Calculated properties

[r²SCAN] ScBiO4 [Cmmm], Y substituting for Sc, 1 in 4: substitution energy = 0.06 eV
[HSE06+D3(BJ)] monoclinic Mo2ReS5Te [Cm], 2D sheet, 2 monolayers: computed band gap = 0.00 eV
[PET-MAD-S 1.6 (machine-learned potential)] Pb3Sn2S3TeSe [Cm]: bulk modulus = 32 GPa
[r²SCAN] tetragonal Ti5AuIn4 intermetallic [P4/mmm]: density of states within about 0.2 eV of the Fermi level = 0.784 states/eV per atom
[HSE] trigonal potassium chromium disulfide [P-3m1]: formation energy = -1.17 eV per atom
[r²SCAN] 4H-Ge [P63/mmc], Cl substituting for Ge (site 2 of 2), 1 in 72: lattice constant a = 4.007 Å, lattice constant c = 13.25 Å, mean distance from the doped site to its 4 nearest neighbours = 2.761 Å, change in volume per atom = 0.988 %
[rev-vdW-DF2] Ta3B4 [Immm], Ru substituting for Ta (7-fold site), 1 in 15 (remark: doubtful: it includes the strain energy of another functional's geometry): substitution energy = 1.65 eV
[DFT-LDA] tetragonal silver manganese iodide Ag2MnI4 [P-42m]: largest spin moment on one atom = 4.619 μB
[DFT-LDA] potassium manganese fluoride, (100) surface slab, thickness ~9 Å, H replacing the outermost F atoms: ionization potential = 3.78 eV
[MACE-MPA-0 (machine-learned potential)] tetragonal scandium bismuth selenide Sc5Bi4Se [I4/mmm]: formation energy = -0.83 eV per atom
[BEEF-vdW] tetragonal TiNbCN [I41md], (110) surface plane, 7.7 Å slab: work function = 3.76 eV
[r²SCAN] tetragonal tantalum palladium silicide Ta9Pd26Si [I4/mmm]: lattice constant a = 11.68 Å, lattice constant c = 7.999 Å
[GGA-PBEsol] TiV3C2P2 [P3m1], (11-20) surface, 7.6 Å film: density of states within about 0.2 eV of the Fermi level = 0.670 states/eV per atom
[r²SCAN] orthorhombic CsAg2BrCl2 [Cmcm]: density = 4.328 g/cm³, mean distance to the nearest neighbour = 2.771 Å, lattice constant a = 9.859 Å, lattice constant b = 13.47 Å, lattice constant c = 5.771 Å, mean distance from Br to its 2 nearest neighbours = 2.829 Å
[HSE12] monoclinic iron chromium selenide FeCr2Se4 [C2/m]: net magnetic moment = 1.43 μB per atom
[GGA-PBEsol] tetragonal Mg2Sc2Pd intermetallic [I4/mmm] (remark: doubtful: the average over energy may be far from the value at the Fermi level itself, and can even change the other way): density of states within about 0.4 eV of the Fermi level = 0.826 states/eV per atom
[HSE06+D3(BJ)] HfPt4Se10 [P-3m1], neutral H interstitial, 45-atom cell: density of states within about 0.4 eV of the Fermi level = 0.109 states/eV per atom
[r²SCAN] tetragonal NbCuAl intermetallic [I4mm], (100) surface plane, 7.2 Å slab: work function = 3.91 eV
[GGA-PBEsol] trigonal CoPdCuSn intermetallic [P3m1], (11-20) surface plane, 3.9 Å slab: surface energy = 1.31 J/m²
[HSE] 21R-silicon carbide [R3m], point defect Mn_Si (site 1 of 7), 3.57% Mn substitution (remark: doubtful: the k-mesh, or the interpolation on it, may be too coarse): computed gap between filled and empty levels = 0.000 eV
[HSE] monoclinic Ca2LaInSe3S [Pm]: hole mass (harmonic mean over directions) = 0.466 m_e, energy of mixing from Ca2LaInSe4 and Ca2LaInS4 in the P2/m structure = 2.196 meV/atom
[LDA+U] triclinic Na3Fe3Se6HO23 [P1]: largest spin moment on one atom = 4.087 μB
[DFT-LDA] monoclinic Ga2NP [Cm], neutral point defect Li_i, 24-atom cell, μ_i = μ_i(pure element) (remark: doubtful: it includes the strain energy of another functional's geometry): formation energy = 0.14 eV
[PET-MAD-S 1.6 (machine-learned potential)] hexagonal platinum boride Pt2B [P63/mmc], point defect Br_B, 1 in every 8 substituted: substitution energy = 4.76 eV
[r²SCAN+D3(BJ)-ATM] tetragonal Mg2In9Sn intermetallic [P4/mmm], neutral point defect v_In (site 4 of 4), 24-atom simulation cell: density of states within about 0.4 eV of the Fermi level = 0.417 states/eV per atom
[r²SCAN] A15 tungsten, (311) surface plane, 4.4 Å slab: density of states within about 0.2 eV of the Fermi level = 0.852 states/eV per atom
[vdW-DF-cx] cubic ScZrRuFe intermetallic [F-43m], (110) surface plane, 11.1 Å slab: density of states within about 0.2 eV of the Fermi level = 0.978 states/eV per atom, spin polarisation near the Fermi level = -20.83 %, largest spin moment on one atom = 1.892 μB
[HISS] monoclinic hafnium vanadium carbide Hf2V2C3 [C2/m], (001) surface plane, 14.9 Å slab: net magnetic moment = 0.14 μB per atom
[GGA-PBEsol] monoclinic Cu3Ga3Se2Te4 [C2], point defect Cd_Cu (site 1 of 3), 1 in every 6 substituted: computed gap between filled and empty levels = 0.000 eV
[HSE] tetragonal calcium platinum zinc phosphide Ca2Pt7ZnP3 [I-4m2], neutral point defect v_Pt (site 1 of 4), 26-atom cell, μ_i = μ_i(pure element) (remark: doubtful: it includes the strain energy of another functional's geometry): formation energy = 1.85 eV
[BEEF-vdW] monoclinic Sc4SSe5 [C2/m] (remark: doubtful: the average over energy may be far from the value at the Fermi level itself, and can even change the other way): density of states within about 0.4 eV of the Fermi level = 0.149 states/eV per atom
[HISS] orthorhombic tungsten chromium boride WCrB [Immm]: density of states within about 0.2 eV of the Fermi level = 0.369 states/eV per atom